{"compound": "Ga8SbAs7", "space_group": "F-43m", "method": "r2SCAN", "centroid of the Ga-projected phonon DOS [cm⁻¹]": 173, "centroid of the Sb-projected phonon DOS [cm⁻¹]": 145, "centroid of the As-projected phonon DOS [cm⁻¹]": 183}
{"compound": "BaP10", "space_group": "Cmc21", "system": "holes", "method": "r2SCAN + spin-orbit coupling", "Seebeck coefficient at 300 K and a carrier concentration of 1e+18 cm⁻³ [uV/K]": 554, "Seebeck coefficient at 300 K and a carrier concentration of 1e+19 cm⁻³ [uV/K]": 358, "Seebeck coefficient at 300 K and a carrier concentration of 1e+20 cm⁻³ [uV/K]": 180, "Seebeck coefficient at 300 K and a carrier concentration of 1e+21 cm⁻³ [uV/K]": 48}
{"compound": "Ba3V2S8", "space_group": "R-3m", "method": "r2SCAN + spin-orbit coupling", "Seebeck coefficient S of the undoped material at 900 K [uV/K]": 566}
{"compound": "hexagonal hafnium diboride", "observed": "linear thermal expansion coefficient = 5.54 10⁻⁶/K (AlB2 type, 298 to 1273 K)", "method": "r2SCAN", "orientation-averaged linear expansion coefficient α(300 K) [10⁻⁶/K]": 5.0, "mean α_L (300–1000 K) [10⁻⁶/K]": 6.6, "fully quasi-harmonic thermal expansion coefficient at 300 K [10⁻⁶/K]": 5.1, "Grüneisen parameter γ at 300 K": 1.38, "thermal pressure coefficient at 300 K [MPa/K]": 3.7, "relative volume increase due to zero-point motion [% of volume]": 0.75}
{"compound": "Nb8O14Sr", "space_group": "Pbam", "system": "at 300 K", "method": "r2SCAN", "lattice thermal conductivity [W/(m K)]": 3.6, "k_L (no isotope scattering) [W/(m K)]": 3.6, "phonon thermal conductivity κ_ph in grains of size 100 nm [W/(m K)]": 2.6, "thermal diffusivity of the lattice [mm²/s]": 1.4, "C_V [MJ/(m³ K)]": 2.62, "anharmonic linewidth/frequency (heat-capacity-weighted, %)": 1.7}
{"compound": "ordered Mg0.25Hg0.75Te", "space_group": "I-42m", "method": "r2SCAN+rVV10", "vibrational free energy at 50 K [meV atom⁻¹]": 16, "vibrational free energy at 100 K [meV atom⁻¹]": 6, "vibrational free energy at 200 K [meV atom⁻¹]": -30, "vibrational free energy at 298 K [meV atom⁻¹]": -76, "vibrational free energy at 600 K [meV atom⁻¹]": -264, "vibrational free energy at 1000 K [meV atom⁻¹]": -572}
{"compound": "orthorhombic bismuth tantalate", "system": "Bi 4f7/2 core level", "method": "HSE06", "core-level-to-VBM binding energy difference [eV]": 155.24}
{"compound": "CuF6Sr", "space_group": "P-1", "method": "r2SCAN and HSE06", "centre of the most intense infrared absorption band [cm⁻¹]": 460, "intensity of the strongest infrared line [km/mol]": 383, "IR intensity summed over all modes [km/mol]": 1441, "highest LO frequency of the IR-active modes [cm⁻¹]": 656}
{"compound": "F6Ge2Mn", "space_group": "P21/c", "method": "r2SCAN+U and HSE06", "centre of the most intense infrared absorption band [cm⁻¹]": 429, "intensity of the strongest infrared line [km/mol]": 628, "IR intensity summed over all modes [km/mol]": 2635, "highest LO frequency of the IR-active modes [cm⁻¹]": 578}
{"compound": "CoP2O6", "space_group": "C2/c", "method": "r2SCAN+U", "mean phonon frequency [cm⁻¹]": 524, "equivalent Debye temperature for the first phonon frequency moment [K]": 1006, "maximum phonon gap width Δω_max [cm⁻¹]": 94, "energy of zero-point lattice vibrations [meV atom⁻¹]": 97.5, "specific heat capacity at constant volume c_V (T = 298 K) [kJ/(kg K)]": 0.651}
{"compound": "S6SnTe2", "space_group": "C2/m", "system": "holes", "method": "HSE06 + spin-orbit coupling", "Seebeck coefficient at 900 K and a carrier concentration of 1e+18 cm⁻³ [uV/K]": 665, "Seebeck coefficient at 900 K and a carrier concentration of 1e+19 cm⁻³ [uV/K]": 559, "Seebeck coefficient at 900 K and a carrier concentration of 1e+20 cm⁻³ [uV/K]": 362, "Seebeck coefficient at 900 K and a carrier concentration of 1e+21 cm⁻³ [uV/K]": 166}
{"compound": "lautite (CuAsS)", "space_group": "Pnma", "method": "HSE06 + spin-orbit coupling", "Seebeck coefficient S of the undoped material at 300 K [uV/K]": -206, "Seebeck coefficient S of the undoped material at 600 K [uV/K]": -124, "Seebeck coefficient S of the undoped material at 900 K [uV/K]": -99}
{"compound": "BaO8P2V", "space_group": "C2/m", "method": "r2SCAN+U", "upper limit of the phonon spectrum [cm⁻¹]": 1168, "mean phonon frequency [cm⁻¹]": 477, "equivalent Debye temperature for the first phonon frequency moment [K]": 914, "maximum phonon gap width Δω_max [cm⁻¹]": 208, "energy of zero-point lattice vibrations [meV atom⁻¹]": 88.6, "specific heat capacity at constant volume c_V (T = 298 K) [kJ/(kg K)]": 0.524}
{"compound": "CaMgSn", "space_group": "P4/nmm", "method": "r2SCAN", "mean phonon frequency [cm⁻¹]": 151, "equivalent Debye temperature for the first phonon frequency moment [K]": 289, "maximum phonon gap width Δω_max [cm⁻¹]": 0, "energy of zero-point lattice vibrations [meV atom⁻¹]": 28.0, "specific heat capacity at constant volume c_V (T = 298 K) [kJ/(kg K)]": 0.389}
{"compound": "ordered LiBa0.5Ca0.5P", "space_group": "P-3m1", "method": "r2SCAN", "remark": "without LO-TO splitting", "highest-frequency Γ mode without LO–TO splitting [cm⁻¹]": 409}
{"compound": "AsCdInS", "space_group": "R3m", "system": "at 600 K", "method": "r2SCAN+rVV10", "a-axis κ_ph within one 100 nm crystallite [W/(m K)]": 3.0, "b-axis lattice thermal conductivity of a single 100 nm grain [W/(m K)]": 3.0, "κ_L ∥ c (within one 100 nm grain) [W/(m K)]": 2.6}